crystal, symmetry, system, theory, remark, result
clean β-Ga2O3(010) surface, -, "Zr atom (in Cl3Zr; bonded to 3 Cl, and to 3 O of the surface) of reacted ZrCl4 (split into Cl3Zr (on Ga and O) and Cl (on Ga)), at a coverage of 0.73/nm²", HSE06 ΔSCF on r2SCAN+rVV10 geometries, "not checked against measurements; the surface is metastable, as it has a lower form; other products may be lower; less sure for a transition metal in a compound", "Zr 3d5/2 XPS peak shift in binding energy, referenced to Zr with 4 bonded Cl neighbours in ZrCl4 vapour -1.84 eV"
reaction Al(dmap)Cl* → AlCl* + dmap* on Al/Cu-terminated η2-CuAl(001) (axes b < c < a), -, dmap: 1-dimethylamino-2-propoxide, r2SCAN+rVV10//rev-vdW-DF2, the same calculation in rev-vdW-DF2 missed its lab check; DFT didn't follow the whole path, activation energy from the adsorbed reactant 1.56 eV
monoclinic ZrO2, P21/c, "Mn_Zr defect, N↑ − N↓ equivalent to 4 μB at q = -1 and 5 μB at q = -2", DD-r2SCAN, the host also self-traps holes; such values missed their lab check, emission FWHM at 0 K for hole capture in charge state -2 0.52 eV
GaN(0001) carrying 3 Cl per 4 outermost Ga, -, "one impact of a neutral 35 eV Ar atom, incidence along the surface normal, impact parameter 1.42 Å with respect to Cl at height 1.8 Å and 0.16 Å with respect to Ga at depth 0.1 Å, surface temperature 0 K, depth counted downward from the top host atom", r2SCAN molecular dynamics, "one trajectory, not a mean", instantaneous depth of the bombarding particle 1 fs into the trajectory -5.22 angstrom; instantaneous depth of the bombarding particle 6 fs into the trajectory -4.57 angstrom; instantaneous depth of the bombarding particle 11 fs into the trajectory -3.92 angstrom; instantaneous depth of the bombarding particle 16.2 fs into the trajectory -3.28 angstrom; instantaneous depth of the bombarding particle 21.7 fs into the trajectory -2.64 angstrom; instantaneous depth of the bombarding particle 28 fs into the trajectory -2.02 angstrom
Al0.75Sc0.25N in the NaCl (B1) structure containing 4.17% magnesium and 4.17% silicon on the metal sites, -, "σ = 0, single SQS configuration, Al32Sc12Si2Mg2N48", r2SCAN+rVV10, -, CN_eff(Si) 5.9; mean Si bond length 1.967 angstrom; CN_eff(N) 5.8; mean N bond length 2.072 angstrom
the aqueous cleavage of the Ti-O bond of Ti(OSiH3)2(OH)-OSiH3 (a cluster model of a silicate of Ti) by HCl, -, "3 further explicit waters, etchant at 1 mol/L, its parts already together, a path on which the metal first binds the new group", ωB97M-V/SMD//B3LYP-D4, "this method missed its lab check; includes the metal's uptake of water; the metal may hold too few waters; forms with a further bridge, which can be much lower, were left out", "ΔG of the reactant complex vs. separated reactants (25 °C) -25.7 kJ mol⁻¹; Gibbs energy of activation Δ‡G for TS1 measured from the isolated reactants (formation of the Ti-Cl bond, 25 °C) 23.9 kJ mol⁻¹; free energy at 25 °C of the intermediate with the bond unbroken and a new non-aqua ligand on the metal centre, relative to the isolated reactants -3.2 kJ mol⁻¹; G_rel(TS2) at 25 °C (Ti–O bond rupture, isolated reactants = 0) 28.7 kJ mol⁻¹; product-complex free energy at 25 °C, referenced to the free reactants 4.0 kJ mol⁻¹"
inward diffusion of H at the Ni/Si-terminated NiSi(010) surface, -, "axes b < a < c, the most weakly bound atom of an adsorbed layer of 10.4 H atoms/nm² (6 per cell), with the others left on the surface, from its most stable site on the surface to that up to 2.15 Å deep", rev-vdW-DF2, not checked against measurements, "effective barrier for the overall process, ZPE not included 1.10 eV; ΔZPE‡ 0.03 eV; prefactor of the rate constant at 300 °C 7.3e+12 s⁻¹"
a-In-Zn-O (cation ratio In:Zn = 2:1), -, "In atom (neighbours O at 2.08, 2.10, 2.21, 2.22, 2.30 and 2.33 Å; nearest metal Zn at 2.97 Å; 2.53 Å from the defect) at an O vacancy (charge +2; the missing O was bonded to 3 In and 1 Zn; nearest metals In at 2.0 Å, Zn at 2.4 Å, In at 2.5 Å, In at 2.6 Å and Zn at 3.2 Å)", LAK on r2SCAN geometries, "such values missed their lab check, which had only other elements; a learned potential made the glass; the sign means little, as η is near 1", ¹¹⁵In NQCC (C_Q) 176 MHz; EFG tensor asymmetry 0.99
amorphous In-Ga-Zn oxide (In:Ga:Zn = 4:1:1), -, "O atom (bonded to 1 In, 1 Ga and 1 Zn; 3.92 Å from the defect) at interstitial H (charge +1; as a hydroxyl; nearest metals Zn at 2.4 Å, Zn at 2.5 Å, In at 2.6 Å, Ga at 2.6 Å and Ga at 2.8 Å)", r²SCAN, such values missed their lab check; a learned potential made the glass, ¹⁷O C_Q 5.22 MHz; EFG tensor asymmetry 0.21
monoclinic HfO2, P21/c, "Y_Hf-Al_Hf pair, charge -1, spin 1/2, about C1 symmetry, nucleus: Al with 6 O at 1.85 to 2.16 Å, part of the defect, 1.88 Å from the atom with the most spin", r2SCAN on HSE06 geometries, this charge is never the stable one; the isotropic part lacks core polarization, isotropic ²⁷Al HFCC -12.7 MHz; b(²⁷Al) = (A∥ − A_iso)/2 0.73 MHz
model 3 of an N-containing O vacancy near the interface of SiO2 on Si(001), -, 1.8 angstroms inside the SiO2 (amorphous) from interface 1, r²SCAN, one site in one model; includes a wider rearrangement of the stack; the defect moves or rebonds away from this site; its depth differs with its charge; the same calculation in HSE06 missed its lab check, "E(+1/0) − EV, with EV of Si 0.21 eV"
hafnon (HfSiO4), -, Ar_i defect, HSE, the carriers may be the host's own; a lower state may be missing; the host's gap may be too narrow; this method missed its lab check, transition level (0/2-) above Ev 5.95 eV; transition level (0/2-) below Ec 1.29 eV